First-principles data

W [Pm3̄n, no. 223], interstitial Ru diffusion / PBEsol on r2SCAN geometries (remark: not checked against measurements; activation energies built on it missed their lab check) / migration barrier (in all three dimensions): 0.58 eV
c-Si, Au–F defect pair (Au_Si–Fᵢ), net spin 2 μB at charge 0 and 1 μB at charge -1 / hybrid DFT (HSE06) (remark: it has rearranged away from the named sites; the spin is unsure; such energies were too low in their lab check) / vertical emission energy if radiative (electron capture at charge 0): 0.08 eV / vertical photoionization energy (electron release from charge -1): 0.48 eV / vertical emission energy if radiative (hole capture at charge -1): 0.66 eV / vertical photoionization energy (hole release from charge 0): 1.06 eV
cyclo[C(C(CH₃)₂)CH(O)CHC(CH₂)CHCH]_ad + O_ad → cyclo[C(C(CH₂)(CH₃))CH(O)CHC(CH₂)CHCH]_ad + OH_ad on the (0001) surface of Ru / r2SCAN+rVV10//rev-vdW-DF2 (remark: the same calculation in rev-vdW-DF2 missed its lab check) / activation barrier from the separately adsorbed reactants: 1.08 eV
α-quartz SiO2 [P3221], Al on Si's site next to interstitial Cu, charge 0, C1 symmetry, local vibrational mode: the only one, mostly of atoms other than the defect's Al, in a phonon gap / PBEsol at r2SCAN's lattice (remark: its lab check passed, but had no case like this) / harmonic wavenumber: 971 cm-1
free-standing monolayer 1T-HfS2 with two S vacancies, one in each face and as close as they can be, in a periodic sheet of 46 atoms / HSE06+rVV10 on r2SCAN+rVV10 geometries (remark: the spin state depends on the k-mesh) / highest filled level relative to the vacuum: -5.07 eV / lowest empty level relative to the vacuum: -4.81 eV
a shorted capacitor of tetragonal (P4mm) BaTiO3 (001) between Ru-ended RuAl(001) electrodes, 16 cation planes thick, ending in TiO2 below and BaO above, CsCl-type RuAl strained to fit the film, abrupt single-domain model, at the top electrode / LDA on r2SCAN+rVV10 geometries (remark: the same calculation in r2SCAN+rVV10 missed its lab check; the electrode is strained by up to 5.9%; carriers spilled into the film in r2SCAN+rVV10, so barriers and fields reflect a pinned band edge, not the interface; includes any change in the interface's bonding) / change in the electron barrier on polarization switching (pointing away from the electrode minus toward it): 0.05 eV
Zn substitutional at the Ga site of freestanding single-layer GaTe / hybrid DFT (HSE06) (remark: a lower bound, as the guest's own compounds aren't counted; not checked against measurements) / formation energy when neutral (Ga-rich, with Zn from hcp Zn): 0.81 eV / formation energy when neutral (Te-rich, with Zn from hcp Zn): -0.12 eV
MoP [P-6m2], free-standing 0.58 nm diameter [2-1-10] nanowire, 6 atoms per repeat, as Mo3P3, 300 K, current along the wire / PBEsol on rescaled r2SCAN geometries (remark: not checked against measurements; functionals differ widely on its moments; its moments gain little, and may vanish with more k-points) / ballistic conductance (Fermi level shifted by -0.2 eV): 2.23 G₀ / ballistic conductance (Fermi level shifted by -0.1 eV): 2.95 G₀ / ballistic conductance (Fermi level shifted by +0.1 eV): 3.21 G₀ / ballistic conductance (Fermi level shifted by +0.2 eV): 1.20 G₀
beta-Si₃N₄ [P6₃/m, no. 176], Ge–O defect pair (Ge_Si–Oᵢ), charge -1, spin 1/2, about C1 symmetry, nucleus: Si with 1 O at 1.76 Å and 4 N at 1.77 to 1.90 Å, 1.76 Å from the atom with the most spin / r2SCAN on HSE06 geometries (remark: this charge is never the stable one; the isotropic part lacks core polarization) / isotropic ²⁹Si hyperfine coupling a: 26.4 MHz / axial ²⁹Si hyperfine coupling b (A∥ = a + 2b): -0.49 MHz
TMA adsorbed on H-terminated Ge(111) with one H per outermost Ge atom, coverage 0.80 per nm², intact / rev-vdW-DF2//r2SCAN+rVV10 (remark: not checked against measurements) / adsorption energy (against half a free Al2Me6 molecule): 0.01 eV
initially bare anatase TiO₂(101) surface at an adsorbed HF coverage of 3.4 nm⁻², 1.16 nm² cell / r2SCAN+rVV10 (remark: a rebuilt layer, which a real surface needn't reach) / mean Bader charge before the modification (surface O bonded to 1 H of the added atoms): -1.04 e / mean Bader charge after the modification (surface O bonded to 1 H of the added atoms): -1.22 e / mean length of the intact back bonds to Ti before the modification (surface O bonded to 1 H of the added atoms): 1.829 Å / mean length of the intact back bonds to Ti after the modification (surface O bonded to 1 H of the added atoms): 1.993 Å
gaseous Ti(vinyl)3, name: trivinyltitanium / ωB97M-V//ωB97X-D3(BJ) (remark: not checked against measurements; a ground state's spin is unsure) / adiabatic electron affinity (the anion is rearranged): 0.60 eV